According to r²SCAN, trigonal CuCeGeH (P-3m1) has a per-atom electron population of the occupied Ce(5d) states of 2.3, a band center ε_5d − E_F of occupied Ce states of -2.62 eV, a per-atom electron population of the occupied Ce(4f) states of 1.1, a band center ε_4f − E_F of occupied Ce states of -0.48 eV, a per-atom electron population of the occupied Cu(3d) states of 9.6 and a band center ε_3d − E_F of occupied Cu states of -3.23 eV. According to r²SCAN, orthorhombic Ga9Co4Ti11 (Cmmm) has a per-atom electron population of the occupied Ti(3d) states of 2.9, a band center ε_3d − E_F of occupied Ti states of -1.90 eV, a per-atom electron population of the occupied Co(3d) states of 7.8, a band center ε_3d − E_F of occupied Co states of -2.44 eV, a per-atom electron population of the occupied Ga(4s) states of 1.1 and a band center ε_4s − E_F of occupied Ga states of -7.13 eV. According to r²SCAN, CuF3 (R-3c) has a per-atom electron population of the occupied Cu(3d) states of 8.7, a centroid of the occupied Cu 3d PDOS (E_VBM = 0) of -3.07 eV, a per-atom electron population of the occupied F(2p) states of 5.6 and a centroid of the occupied F 2p PDOS (E_VBM = 0) of -1.99 eV. At the r²SCAN level, orthorhombic Pd7Se4 (P21212) shows a per-atom electron population of the occupied Pd(4d) states of 9.2, a band center ε_4d − E_F of occupied Pd states of -2.71 eV, a per-atom electron population of the occupied Se(4p) states of 4.3 and a band center ε_4p − E_F of occupied Se states of -4.44 eV.